DFT results

compound, symmetry, case, experiment, theory, remark, result
KS₃I, No. 160, -, -, GGA-PBEsol, -, lattice parameter along the a axis 6.964 Å; lattice parameter c 10.34 Å; density 3.009 g/cm3; avg. NN distance rNN 2.553 Å
InGa₄As₅, No. 44, -1% biaxial strain in the (001) plane, -, GGA-PBE, -, lattice parameter along the a axis 4.085 Å; lattice parameter b 20.44 Å; lattice parameter c 5.887 Å; density 5.192 g/cm3; avg. NN distance rNN 2.496 Å; shortest In nearest-neighbour distance 2.624 Å
MgSnZn₂O₄, No. 12, at 12 GPa, -, r²SCAN, -, lattice parameter along the a axis 9.924 Å; lattice parameter b 2.984 Å; lattice parameter c 5.865 Å; density 6.560 g/cm3; avg. NN distance rNN 2.075 Å; shortest Mg nearest-neighbour distance 2.093 Å
Ti₂Mo₃Ni, No. 156, at 10 GPa, -, GGA-PBEsol, -, lattice parameter along the a axis 2.687 Å; lattice parameter c 13.66 Å; density 8.597 g/cm3; avg. NN distance rNN 2.617 Å; shortest Mo nearest-neighbour distance 2.599 Å; first-shell Mo bond distance (max.) 2.869 Å
CdHg₂Te₃, No. 44, -1% biaxial strain in the (010) plane, -, GGA-PBEsol, -, lattice parameter along the a axis 4.565 Å; lattice parameter b 13.94 Å; lattice parameter c 6.433 Å; density 7.271 g/cm3; avg. NN distance rNN 2.806 Å; shortest Te nearest-neighbour distance 2.801 Å
GaPN2O, Cm, -3% biaxial strain in the (001) plane, -, GGA-PBEsol, -, lattice parameter along the a axis 5.183 Å; lattice parameter b 8.529 Å; lattice parameter c 5.094 Å; density 4.270 g/cm3; avg. NN distance rNN 1.645 Å; shortest P nearest-neighbour distance 1.564 Å
2H-BaMnO₃, No. 194, at 1.5 GPa, "BaMnO3 (hexagonal, P63/mmc) at ambient pressure: a = 5.699, c = 4.815 Å; BaMnO3 (β, hexagonal, P63/mmc) at ambient pressure: density 6.11 g/cm³ (X-ray density)", GGA-PBEsol, not the ground state, lattice parameter along the a axis 5.638 Å; lattice parameter c 4.834 Å; density 5.997 g/cm3; avg. NN distance rNN 2.083 Å; shortest Ba nearest-neighbour distance 2.824 Å; first-shell Ba bond distance (max.) 3.008 Å
CrNbS₄, -, two-dimensional (2D) nanosheet, -, GGA-PBE, -, lattice parameter along the a axis 3.352 Å; lattice parameter b 5.758 Å; avg. NN distance rNN 2.397 Å; geometric thickness (center to center of the outermost atoms) 2.994 Å